Calculated properties

- intermetallic Ta5Os (Cmmm): r2SCAN meta-GGA calculated Eg 0.0 eV
- strontium lead molybdenum oxide SrPbMo2O8 (I-4), at the lattice parameters of CaPbMo2O8: HSE06 hybrid DFT average nearest-neighbor distance 1.893 Å, average of the 8 shortest interatomic distances from the Sr site 2.563 Å
- calcium scandium niobium oxide Ca2ScNbO6 (Fm-3m): DD-PBE0 calculated Eg 4.6 eV
- CaF2 (Fm-3m), -3% biaxial strain in the (110) plane: DFT (PBEsol) hole effective mass mh* harmonically averaged over directions 1.790 m0, ΔE vs. the undeformed cell 11.94 meV atom⁻¹, average in-plane normal stress (+ tensile, − compressive) -5.022 GPa
- iron manganese titanium oxide FeMn2TiO6 (R3): DFT (PBEsol) D_calc 5.216 g/cm^3, average nearest-neighbor distance 1.908 Å, length of lattice vector a 4.962 Å, unit cell dimension c 13.87 Å, average of the 6 shortest interatomic distances from the Fe site 2.061 Å
- Ca9Te2SeC9 (P-62m): HSE06 hybrid DFT calculated Eg (direct) 2.136 eV
- intermetallic V3Fe (Pm-3n): DFT (PBEsol) calculated Eg 0.0 eV
- potassium lanthanum tin oxide KLaSn2O6 (I-42m), ε_biax = +2% in the (001) plane: DFT (PBEsol) (remark: doubtful) hole effective mass mh* harmonically averaged over directions 1.352 m0